Q: What does LDA give for SrTaO3 in I4/mcm (remark: doubtful: it includes the strain energy of another functional's geometry)?
A: The ΔEf is -3.42 eV atom⁻¹.